Simulation summary

Task: estimate the r²SCAN result for V3Ag (#65).
Answer: volume per atom 14.2 Å^3/atom

Q: What does r²SCAN give for PtLi2Cu4 (I4/mmm)?
A: The volume per atom is 13.5 Å^3/atom.

Q: What does r²SCAN give for CaGeS2 (Pm)?
A: The volume per atom is 22.6 Å^3/atom.

Task: estimate the r²SCAN result for CdAg3 (P-6m2).
Answer: volume per atom 18.1 Å^3/atom

Q: What does r²SCAN give for IrSi2 (Pnnm)?
A: The volume per atom is 15.6 Å^3/atom.

Q: What does mBEEF give for CsSbCl6 (#148) (-2.4% biaxial strain in the (0001) plane)?
A: The volume per atom is 30.9 Å^3/atom.

Task: estimate the r2SCAN+D3(BJ) result for Ti2Rh2BiAs (P-4m2).
Answer: volume per atom 18.1 Å^3/atom

Q: What does DFT-LDA give for Sr3YO (#221)?
A: The volume per atom is 28.6 Å^3/atom.